DFT results

compound & case & theory & remark & log10 of the equilibrium fractional coverage by the intact molecule, ignoring reactions (250 °C) \\
\hline
bare amorphous Al2O3 substrate & bis(ethylcyclopentadienyl)ruthenium adsorbed, 1.11 nm² slab cell, gas phase at 10 Pa & transition-state theory on ωB97M-V//r2SCAN+rVV10 & not checked against measurements; includes a rearrangement of the surface; one patch of a glass that a learned potential made & 0.0 \\